Simulation summary

We ran DFT-PBEsol on BaCdPt$_{2}$Al (I-4m2, no. 119) (on the lattice of BaCdPt2In) (remark: doubtful: it relaxed to a cell whose proportions differ from the given one's by over 8%) and found that its average DOS within approximately ±0.2 eV of the Fermi level is 0.473 states/eV per atom. We ran DFT-r2SCAN on HP-LaPdSn (+4.5% uniaxial strain along [11-20], other dimensions held) and found that its mean nearest-neighbour (NN) spacing is 2.983 Å, its minimum first-shell distance around La is 3.150 Å and its distance from La to its farthest first-shell neighbor is 3.562 Å. We ran DFT-HSE06 on chalcopyrite silver gallium selenide (at 3 GPa) and found that its calculated band gap is 1.52 eV. Experimentally, AgGaSe2 (I-42d) at ambient pressure has a band gap of 1.83 eV. We ran DFT-r2SCAN on MgCuNi$_{2}$C (P4/mmm, no. 123) and found that its C$_{33}$ is 298.8 GPa, its C$_{44}$ is 47.97 GPa, its ν$_{VRH}$ is 0.320, its v$_{L}$ (polycrystal) is 6.429 km/s, its shear sound speed (polycrystalline) is 3.307 km/s and its θ$_{D}$ from the mean sound velocity is 493.2 K. When Sn$_{4}$GeTe$_{5}$ (R-3m, no. 166) is calculated with GAM, the formation energy from the elements is -0.13 eV per atom. We ran DFT-HSE06 on CsRb$_{2}$InBrCl$_{3}$ (Pm, no. 6) and found that its formation energy from the elements is -1.71 eV per atom. We ran SevenNet-0 (machine-learned potential) on LaSc$_{2}$AlN$_{4}$ (Pmmm, no. 47) (on the lattice of YSc2AlN4) and found that its min. optical phonon freq. at Γ (imag. as negative) is -235.7 cm^-1. When LuCoC$_{2}$ (Amm2, no. 38) (+0.75% shear strain between [001] and [010]) is calculated with DFT-PBEsol, the min. optical phonon freq. at Γ (imag. as negative) is 176.1 cm^-1. We ran SevenNet-0 (machine-learned potential) on MgCd$_{3}$SeTe$_{3}$ (R3m, no. 160) and found that its min. optical phonon freq. at Γ (imag. as negative) is 24.68 cm^-1. When Nb$_{2}$VCuAu (I4mm, no. 107) is calculated with PET-OMAD-S (machine-learned potential), the atomic volume is 15.3 A^3/atom. We ran r2SCAN+D3(BJ) on AlSCl (P3m1, no. 156) (+1.5% uniaxial strain along [1-100]) and found that its min. optical phonon freq. at Γ (imag. as negative) is 78.59 cm^-1. When MgSnPSb (I212121) (on the lattice of MgSnPAs) is calculated with DFT-HSE06, the calculated direct gap E$_{g}$,dir is 1.174 eV. When Pd4CuSi3 (P4/mmm) is calculated with WC, the average DOS within approximately ±0.2 eV of the Fermi level is 0.371 states/eV per atom. We ran DFT-r2SCAN on SnGe (Pmna, no. 53) (+2% uniaxial strain along [010]) (remark: without LO-TO splitting) and found that its highest phonon wavenumber at q = 0 (without LO–TO splitting) is 261 cm^-1. We ran BEEF-vdW on ZnPd$_{2}$In (Fm-3m, no. 225) and found that its average DOS within approximately ±0.2 eV of the Fermi level is 0.374 states/eV per atom and its mean Fermi velocity ⟨v$_{F}$⟩ is 9.770 10⁵ m/s. We ran HISS on Pb3ZnS4 (P4/mmm) and found that its conduction-band effective mass is 0.29 m_e. When MgCdSi2P4 (I-4) is calculated with PET-OMAD-S (machine-learned potential), the C$_{44}$ is 47.14 GPa, the ν$_{VRH}$ is 0.334, the v$_{L}$ (polycrystal) is 6.073 km/s, the shear sound speed (polycrystalline) is 3.033 km/s and the θ$_{D}$ from the mean sound velocity is 368.3 K. We ran DFT-PBEsol on WNi$_{3}$MgZn (I4/mmm, no. 139) and found that its v$_{L}$ (polycrystal) is 5.255 km/s, its shear sound speed (polycrystalline) is 2.887 km/s and its θ$_{D}$ from the mean sound velocity is 412.3 K. When Zn$_{2}$SeSF$_{2}$ (P1, no. 1) is calculated with PET-MAD-S 1.6+D3(BJ) (machine-learned potential), the atomic volume is 19.4 A^3/atom. When LaLuCu$_{2}$O$_{2}$Se$_{2}$ (P4mm, no. 99) (-2.4% uniaxial strain along [100]) is calculated with DFT-r2SCAN, the static k value is 19.8. We ran DFT-r2SCAN on Sr$_{3}$BrCl$_{5}$ (Amm2, no. 38) (remark: doubtful) and found that its hole effective mass m$_{h}$* harmonically averaged over directions is 2.232 m_e. We ran DFT-PBEsol on CuGe$_{2}$P$_{3}$ (Imm2, no. 44) (remark: without LO-TO splitting) and found that its highest phonon wavenumber at q = 0 (without LO–TO splitting) is 394 cm^-1. When chalcopyrite cadmium germanium phosphide (I-42d, no. 122) is calculated with DFT-r2SCAN, the formation energy from the elements is -0.16 eV per atom. When CdGeP2 (I-42d) is measured, the formation enthalpy is -0.252 eV/atom. When Ag$_{2}$CdPbTe$_{4}$ (I-42m, no. 121) is calculated with DFT (LDA), the atomic volume is 32.9 A^3/atom.